Computed values

DFT (PBEsol) predicts that Hf4MoGe3 (C2/c) has a density of electronic states g(E) within roughly 0.4 eV on either side of the Fermi level of 0.546 states/eV per atom.
DFT (PBEsol) predicts that Sc4SiGe3O14 (R-3m) (remark: doubtful: the cell and its end members may not have kept one structure) has an enthalpy of mixing ΔH<sub>mix</sub> from the Fd-3m end members Sc<sub>2</sub>Si<sub>2</sub>O<sub>7</sub> and Sc<sub>2</sub>Ge<sub>2</sub>O<sub>7</sub> of 1.826 meV/atom.
HISS gives monoclinic S<sub>3</sub>TeW<sub>2</sub> (C2/m, monoclinic) a computed smallest valence-to-conduction band gap at the same k-point of 1.916 eV and a reciprocal of the direction-averaged inverse hole effective mass of 0.685 m_e.
DFT-LDA gives monoclinic InN<sub>3</sub>SiZn (Cc, monoclinic) a volume per atom of 11.5 Å^3/atom.
r2SCAN meta-GGA predicts that monoclinic CdK<sub>2</sub>O<sub>4</sub>Pb (P2/m, monoclinic) has a length of lattice vector a of 5.891 Å, a b-axis length of 3.425 Å and a unit-cell parameter c of 6.406 Å.
DFT (PBEsol) predicts that a Sc<sub>Ti</sub> center in tetragonal GaMg<sub>2</sub>Ti (P4/mmm, tetragonal) (1 out of 8) has a density of electronic states g(E) within roughly 0.4 eV on either side of the Fermi level of 0.551 states/eV per atom.
HSE06 hybrid DFT gives the (010) facet of orthorhombic Ir<sub>5</sub>Pt (Cmmm, orthorhombic) (t<sub>film</sub> = 11.6 Å) (remark: doubtful) a density of electronic states g(E) within roughly 0.2 eV on either side of the Fermi level of 0.959 states/eV per atom.
vdW-DF3-opt1 gives hexagonal Al<sub>3</sub>Cu<sub>2</sub>RhSc<sub>3</sub> (P-62m, hexagonal) (remark: doubtful: it includes the strain energy of another functional's geometry) a formation energy per atom of -0.63 eV per atom.
sX-LDA predicts that the (100) facet of tetragonal BeS<sub>5</sub>Zn<sub>4</sub> (I-4m2, tetragonal) (t<sub>film</sub> = 5.6 Å) has an E<sub>vac</sub> − E<sub>CBM</sub> of 3.94 eV.
SG4 predicts that an As<sub>P</sub> center in triclinic P<sub>2</sub>SSc<sub>6</sub>Te<sub>3</sub> (P-1, triclinic) (1 out of 6) has a density of electronic states g(E) within roughly 0.4 eV on either side of the Fermi level of 0.434 states/eV per atom.
DFT (PBEsol) gives SnSi7C2Ge6 (Cm) a computed ε(lowest unoccupied) − ε(highest occupied) of 0.000 eV.
HSE06 hybrid DFT gives a K<sub>Cs</sub> center in orthorhombic CsHgNdSe<sub>3</sub> (Cmcm, orthorhombic) (1 out of 6) a net spin magnetization integrated over the cell of 18 μ_B and a maximum local spin moment of 3.030 μ_B.
HSE06@PBE predicts that the (10-10) facet of hexagonal AuO<sub>2</sub>Y (P6<sub>3</sub>/mmc, hexagonal) (t<sub>film</sub> = 9.2 Å) has a VBM depth below vacuum of 5.83 eV.
r2SCAN meta-GGA predicts that Ca2MgAu (P4/mmm) (remark: doubtful) has a density of electronic states g(E) within roughly 0.2 eV on either side of the Fermi level of 0.666 states/eV per atom.
r²SCAN+SOC gives Zr2Sn (P63/mmc) a density of electronic states g(E) within roughly 0.4 eV on either side of the Fermi level of 0.564 states/eV per atom.
r²SCAN+D3(BJ)-ATM gives a neutral Sn<sub>i</sub> center in orthorhombic CdK<sub>2</sub>Sn (Cmcm, orthorhombic) (32-site supercell) a net spin magnetization integrated over the cell of 0.000 μ_B and a maximum local spin moment of 0.000 μ_B.